Computed values

triclinic Pt2 Se8 Sn1 Zr1 (space group P1), (001) plane strained biaxially by +2%, remaining dimensions unchanged by HSE06 => computed minimum vertical band gap 1.534 eV
tetragonal Mo1 O8 Ta3 (space group I4/mmm) by HSE06 => volume 10.1 Å^3/atom
Al4PAsSb2 (space group Cm), -1.5% uniaxial strain along [001] by r²SCAN => computed bandgap 1.17 eV
Nb3Au (space group Pm-3n), -0.75% uniaxial strain along [001] by r²SCAN => density of states N(E) averaged over approximately EF ± 0.2 eV 1.424 states/eV per atom, elastic strain energy 0.982 meV/atom, applied uniaxial stress (σ > 0 for tension) -2.280 GPa
Hf3Pt (space group Pm-3n) by PET-OMat-S (machine-learned potential) => frequency of the lowest Γ-point optical mode (negative values denote imaginary frequencies) 68.56 cm⁻¹
hexagonal Al1 Au1 Sc1 (space group P-62c), under biaxial strain of +1.6% in the (10-10) plane by r²SCAN => volume 18.8 Å^3/atom
trigonal Ir1 O6 Pd1 Sr1 (space group P312) by N12 => net magnetization 0.33 Bohr magnetons per atom
La4AgPdSn8 (space group Cm) by r²SCAN => density 7.348 g/cm³, mean nearest-neighbor separation 2.897 Å, cell length a 9.089 Å, cell parameter along the b axis 9.025 Å, c-axis lattice parameter 9.743 Å, interaxial angle β in the conventional cell 103.5 degrees
monoclinic Ag2 Au3 Mg1 Sr1 (space group C2) by PBEsol => volume 19.7 Å^3/atom
tetragonal In1 Mn7 N2 (space group P4/mmm) by r²SCAN (remark: doubtful: it includes the strain energy of another functional's geometry) => enthalpy of formation -0.06 eV per atom
tetragonal Cu1 Ga1 Ir1 Zn1 (space group I-4m2) by LDA => computed bandgap 0.00 eV
trigonal Mo1 S2 Se4 Ta2 (space group P3m1) by rev-vdW-DF2 => volume 21.2 Å^3/atom
tetragonal Ba1 Ir1 K2 O4 (space group I-4m2) by HSE06 => highest spin moment of any atom 1.733 μ_B
trigonal Cs1 Fe1 Mn1 O6 (space group P-31c) by PBEsol+DMFT (remark: not the ground state) => computed bandgap 0.00 eV
4H-tin(IV) sulfide by rev-vdW-DF2 => volume 23.1 Å^3/atom
triclinic C8H5FN4 (space group P-1), under 3 GPa by r2SCAN+D3(BJ) => cell length a 3.371 Å, cell parameter along the b axis 9.567 Å, c-axis lattice parameter 10.02 Å, density 1.882 g/cm³, mean nearest-neighbor separation 1.192 Å, avg. 1NN shell distance (F site) 1.326 Å